Simulation summary

CGe3 (P2_1/m, No. 11) | GGA-PBE | density of states N(E) averaged over approximately E_F ± 0.2 eV 0.188 states/eV per atom
TiWN2 (R-3m), at 4.5 GPa | SCAN | density of states N(E) averaged over approximately E_F ± 0.2 eV 0.505 states/eV per atom
B2 HgLa | GGA-PBE | density of states N(E) averaged over approximately E_F ± 0.2 eV 1.456 states/eV per atom | average band velocity magnitude at E_F 3.078 10⁵ m/s | VRH shear modulus G 16.19 GPa | modulus of elasticity (Hill average) 43.80 GPa | C11 61.37 GPa | C12 43.76 GPa
LiNiP (P4/nmm), on the lattice of LiBeP | BLYP | density of states N(E) averaged over approximately E_F ± 0.2 eV 0.751 states/eV per atom
LaMnZn2 (P4/mmm, No. 123), -3% [100] uniaxial strain, lateral dimensions fixed | DFT-LDA | density of states N(E) averaged over approximately E_F ± 0.2 eV 0.730 states/eV per atom | spin polarization around the Fermi energy -12.02 % | largest local spin magnetic moment μ_spin 3.504 μB
Ge6HfTa2 (C222, No. 21), -2% equibiaxial strain in (100) | optB88-vdW | density of states N(E) averaged over approximately E_F ± 0.2 eV 0.260 states/eV per atom
Al2C2Cr3Ti (P3m1, No. 156) | DFT-LDA | density of states N(E) averaged over approximately E_F ± 0.2 eV 0.604 states/eV per atom
ε-Au3In, under uniaxial strain of +2.4% in the [100] direction | GGA-PBEsol | density of states N(E) averaged over approximately E_F ± 0.2 eV 0.314 states/eV per atom | energy difference ΔE with respect to the unstrained lattice 1.724 meV atom⁻¹ | uniaxial stress (tension positive) 1.576 GPa
γ-H2V (Fm-3m, No. 225) | GGA-PBEsol | density of states N(E) averaged over approximately E_F ± 0.2 eV 0.475 states/eV per atom | average band velocity magnitude at E_F 3.426 10⁵ m/s
Ag5AsBr2 (R-3m, No. 166) | vdW-DF-cx | density of states N(E) averaged over approximately E_F ± 0.2 eV 0.210 states/eV per atom
CoRh (P4/mmm, No. 123), pressurized to 12 GPa | RPBE | density of states N(E) averaged over approximately E_F ± 0.2 eV 1.220 states/eV per atom | spin polarization around the Fermi energy -29.14 % | largest local spin magnetic moment μ_spin 1.728 μB
RbCuMnN2 (P-4m2) | WC | density of states N(E) averaged over approximately E_F ± 0.2 eV 0.400 states/eV per atom | spin polarization around the Fermi energy 88.75 % | largest local spin magnetic moment μ_spin 2.642 μB
NiSb (F-43m) | rSCAN | density of states N(E) averaged over approximately E_F ± 0.2 eV 0.792 states/eV per atom | average band velocity magnitude at E_F 7.197 10⁵ m/s | relative energy E_rel (reference: P63/mmc structure) 472.2 meV atom⁻¹
MoSe3TeTi, 2D sheet | GGA-PBE | density of states N(E) averaged over approximately E_F ± 0.2 eV 0.516 states/eV per atom
Al2NiRh (P4/mmm, No. 123) | PW91 | density of states N(E) averaged over approximately E_F ± 0.2 eV 0.434 states/eV per atom | average band velocity magnitude at E_F 4.711 10⁵ m/s
WC-type NNb, -4.5% biaxial (0001) strain at constant perpendicular cell length | r²SCAN | density of states N(E) averaged over approximately E_F ± 0.2 eV 0.080 states/eV per atom | energy difference ΔE with respect to the unstrained lattice 126.2 meV atom⁻¹ | average in-plane normal stress (+ tensile, − compressive) -45.30 GPa
CoNiP2 (P4/mmm, No. 123) | r²SCAN | density of states N(E) averaged over approximately E_F ± 0.2 eV 0.518 states/eV per atom | average band velocity magnitude at E_F 4.454 10⁵ m/s
CdLiSn (P6_3/mmc, No. 194) | GGA-PBEsol (remark: doubtful) | density of states N(E) averaged over approximately E_F ± 0.2 eV 0.373 states/eV per atom
AlCu2Sb (Pmn2_1, No. 31) | DFT-LDA | density of states N(E) averaged over approximately E_F ± 0.2 eV 0.330 states/eV per atom
DyMn2Si2 (I4/mmm, No. 139) | GGA-PBEsol | density of states N(E) averaged over approximately E_F ± 0.2 eV 1.693 states/eV per atom | spin polarization around the Fermi energy -72.32 % | largest local spin magnetic moment μ_spin 4.757 μB
Mo2N (I4_1/amd, No. 141), -1% equibiaxial strain in (001) | GGA-PBEsol | density of states N(E) averaged over approximately E_F ± 0.2 eV 0.676 states/eV per atom | energy difference ΔE with respect to the unstrained lattice 4.245 meV atom⁻¹ | average in-plane normal stress (+ tensile, − compressive) -6.004 GPa
6R-CaSi2 (R-3m, No. 166), initial structure: R-3m, variant 2 | r²SCAN | density of states N(E) averaged over approximately E_F ± 0.2 eV 0.146 states/eV per atom | ΔE relative to R-3m (form 1) -2.32 meV atom⁻¹
CuZr (Cm), +2.4% uniaxial strain along [100], other dimensions held | r²SCAN | density of states N(E) averaged over approximately E_F ± 0.2 eV 0.941 states/eV per atom
NaPb3 (Pm-3m, No. 221) | vdW-DF-cx | density of states N(E) averaged over approximately E_F ± 0.2 eV 0.514 states/eV per atom